Calculated properties

Calculations on Ti3Mo3Sb2 (space group R32, #155) with r2SCAN meta-GGA yield a field gradient Vzz (Ti) of -2.60 ×10²¹ V/m², a field gradient's asymmetry (Ti) of 0.15, a quadrupole coupling size (Ti) of 15.5 MHz, a highest NQR line (Ti) of 3.32 MHz, a field gradient Vzz (Mo) of 4.73 ×10²¹ V/m² and a field gradient's asymmetry (Mo) of 0.38.

With r2SCAN+rVV10, we obtain for BaSnBi (space group Cmcm, #63) an electrons per atom (filled shells, Bi 6s) of 1.8, a band centre from the Fermi level (filled shells, Bi 6s) of -10.55 eV, an electrons per atom (filled shells, Bi 6p) of 4.0 and a band centre from the Fermi level (filled shells, Bi 6p) of -1.89 eV.